Q: What does r²SCAN, for the best-conducting or the mean polarisation give for tetragonal Sr3La2O5 (space group I4/mmm) (remark: above a zero of ε1 at 0.73 eV that is too damped to count)?
A: The lowest plasmon energy (best-conducting or mean polarization) is 2.20 eV.

Q: What does r²SCAN, for the best-conducting or the mean polarisation give for tetragonal CsCu3SeS2 (space group P42/mmc)?
A: The lowest plasmon energy (best-conducting or mean polarization) is 1.95 eV.

Q: What does r²SCAN, for the best-conducting or the mean polarisation give for monoclinic Sc7Ti2TaN10 (space group P2/m)?
A: The lowest plasmon energy (best-conducting or mean polarization) is 1.95 eV.

Q: What does r²SCAN+rVV10, for the best-conducting or the mean polarisation give for La3Mg2As2S2 (space group R-3m)?
A: The lowest plasmon energy (best-conducting or mean polarization) is 1.80 eV.

Task: estimate the PBEsol, for the best-conducting or the mean polarisation result for half-Heusler MgAuSn (wavelength: 633, thickness: 10) (remark: above a zero of ε1 at 1.95 eV that is too damped to count).
Answer: lowest plasmon energy (best-conducting or mean polarization) 11.19 eV

Task: estimate the r²SCAN, for the best-conducting or the mean polarisation result for orthorhombic CaY2Te3 (space group Immm).
Answer: lowest plasmon energy (best-conducting or mean polarization) 1.81 eV

Task: estimate the r²SCAN, for the best-conducting or the mean polarisation result for ScWC2 (space group P63/mmc) (remark: above a zero of ε1 at 1.06 eV that is too damped to count).
Answer: lowest plasmon energy (best-conducting or mean polarization) 17.12 eV

Q: What does PBEsol, for the best-conducting or the mean polarisation give for Cr3Si-type Nb3Sb (wavelength: 633, thickness: 10) (remark: above a zero of ε1 at 0.16 eV that is too damped to count)?
A: The lowest plasmon energy (best-conducting or mean polarization) is 20.17 eV.